Pb_Cu (site 2 of 2) in kesterite-type CZTS (1 in 8) was studied in PBE, where its unit cell dimension a equals 5.579 Å, its lattice parameter c equals 11.10 Å, its ⟨d_NN⟩ (dopant site, 4-fold coordination) equals 2.779 Å and its relative change in volume per atom equals 5.372 %. Within PBE, simple cubic germanium (Pm-3m, #221) is found to have a unit cell dimension a of 2.711 Å, a volumetric mass density of 6.053 g/cm3, an average nearest-neighbor distance of 2.711 Å and an average distance between Ge and its 6 nearest neighbours of 2.711 Å. Experimentally, Ge (diamond, Fd-3m) has a density of 5.327 g/cm³ (298 K).